Crystal; Space group; Method; Bulk modulus K [GPa]
BaGeO3; Amm2; MACE-MPA-0 (machine-learned potential); 65